First-principles data

| formula | symmetry | functional | resistivity × MFP, worst axis [×10⁻¹⁶ Ω m²] |
|---|---|---|---|
| Hf2Ti4Ga3N3 | C2/c | DFT (r2SCAN) | 28.8 |
| Pd8Ge2As | C2/m | DFT (r2SCAN) | 23.5 |
| WPd$_{3}$Pt$_{4}$ | I4/mmm, No. 139 | DFT (r2SCAN) | 15.1 |
| Zr$_{5}$AuSb$_{3}$ | P6$_{3}$/mcm, No. 193 | DFT (r2SCAN) | 41.0 |
| Ba$_{2}$Ir$_{2}$InSn$_{3}$ | Cm, No. 8 | DFT (r2SCAN) | 30.3 |
| Ni$_{2}$AgGa$_{2}$ | P4/mbm, No. 127 | DFT (r2SCAN) | 16.5 |
| Ta7Fe6 | R-3m | DFT (r2SCAN) | 44.5 |
| MoPt$_{2}$Ge$_{2}$Si | Pmc2$_{1}$, No. 26 | DFT (r2SCAN) | 54.4 |
| Mg$_{3}$Rh$_{4}$Ge | I4/mmm, No. 139 | DFT (r2SCAN) | 14.5 |
| Zn5Ga2 | I4/mmm | DFT (r2SCAN) | 8.65 |
| ordered LaTe$_{0.25}$Se$_{0.25}$S$_{0.5}$ | P2/m, monoclinic | r2SCAN+rVV10 | 74.2 |
| V$_{12}$AlAs$_{3}$ | Pmmm, No. 47 | DFT (r2SCAN) | 14.8 |